## amorphous In-Ga-Zn-O (In:Ga:Zn = 4:1:1), O atom (bonded to 3 In and 1 Ga at 1.94 to 2.30 Å), quenched, defect-free, sample ID 6
r²SCAN with semicore states results
remark: such values missed their lab check; a learned potential made the glass
quadrupole coupling C_Q of ¹⁷O: -2.39 MHz

## aqueous conversion of [Ge(C3H2O4)2(OH)(H2O)]⁻ (octahedral, singlet, ligand bound by 4 carboxyl O) to [Ge(C3H2O4)2(OH)]⁻ (trigonal bipyramidal, singlet, ligand bound by 4 carboxyl O), balanced by liquid water; ligand, in any protonation state: malonate
ωB97M-V/SMD//B3LYP-D4 with no outer waters results
remark: not checked against measurements
standard Gibbs energy change at 25 °C: 8.0 kJ/mol

## cubic zinc(II) sulfide, silver replacing zinc, charge -1, atom: S with 3 Zn at 2.28 Å and 1 Ag at 2.49 Å, 2.5 Å from the defect
HSE06 ΔSCF on r²SCAN geometries results
remark: such values missed their lab check, which had only other elements
core-level S 2p binding-energy shift (relative to the perfect crystal): -0.85 eV

## TiN(111), with a full layer of NH in the places of the next N, surface Ti atom (bonded to 3 N, and to O of the adsorbate; 0.7 Å above the adsorbate-free surface's top heavy atom) beside intact adsorbed OH, coverage 1.08 per nm²
r²SCAN ΔSCF on r²SCAN+rVV10 geometries results
remark: its lab check passed, but had no case like this; an idealized termination; a bond of the surface opens
core-level Ti 2p3/2 binding-energy shift (relative to the substrate's own line): 1.08 eV
initial-state part of the Ti 2p3/2 shift (relative to the substrate's own line): 0.64 eV
final-state (screening) part of the Ti 2p3/2 shift (relative to the substrate's own line): 0.44 eV